Computed values

a mean-field microkinetic model on optB88-vdW//rev-vdW-DF2 (worse than guessing on published processes) gives thermal ALD Cu on Cu(111), pulse sequence [CuCl]3 → CH<sub>3</sub>CH<sub>2</sub>I → H<sub>2</sub> (doses: 10 Pa for 2 s then 100 Pa for 10 s then 100 Pa for 10 s, with 5 s purges) (remark: this model missed its lab check; growth may be false or begin too cold, as the functionals may put it too far downhill; no growth of Cu) a net Cu growth per cycle (100 °C) of 0.0095 atoms/nm².